Simulation summary

Within a mean-field microkinetic model on r2SCAN+rVV10//rev-vdW-DF2 (worse than guessing on published processes), thermal Ru ALD (precursor: Ru(cymene)(chd), reactant: (CH3)2NNH2, substrate: Ru(0001)) (doses: 10 Pa for 2 s then 100 Pa for 10 s, with 5 s purges, chd: 1,3-cyclohexadiene, cymene: p-cymene) (remark: this model missed its lab check; the model has no sink for the precursor's carbon, so any that stays limits growth; no growth of Ru, with solid C favoured; that may be false, as this functional puts deposition too far uphill) is found to have a net per-cycle Ru growth at 100 °C of 0.00 atoms/nm², a net per-cycle Ru growth at 200 °C of 0.00 atoms/nm², a net per-cycle Ru growth at 300 °C of 0.00 atoms/nm² and a net per-cycle Ru growth at 400 °C of 0.00 atoms/nm².